Calculated properties

Crystal  Theory  Result
gas-phase insertion TiCpCl3 + SiF2 → Ti(SiClF2)CpCl2  ωB97X-D3(BJ)  titanium–chlorine distance across the broken bond in the product 3.82 angstrom; Mayer's bond order for the ruptured titanium-chlorine bond in the reaction product 0.04; length of the newly formed Ti–Si bond in the product 2.49 angstrom; Ti-Si Mayer BO (bond formed, product) 0.89; length of the newly formed Si–Cl bond in the product 2.05 angstrom; Si-Cl Mayer BO (bond formed, product) 1.15
gas-phase protolysis TiCpCl3 + HI → TiCpCl2I + HCl  ωB97X-D3(BJ)  r(Ti–Cl) of the reacting bond in the first reactant 2.21 angstrom; Mayer bond order of the reacting Ti-Cl bond in the first reactant 1.14; q$_{Hirshfeld}$(Ti) in the first reactant 0.35 e; separation between the H and I atoms of the second reactant's reacting bond 1.61 angstrom; Mayer bond index for the H-I bond that reacts in the second reactant 0.99